First-principles data

formula & symmetry & functional & remark & energy of mixing from FeCoNi and PdCoNi in the P3m1 structure [meV/atom] \\
\hline
Fe2PdCo3Ni3 & P31m & LAK & doubtful: it includes the strain energy of another functional's geometry & -15.00 \\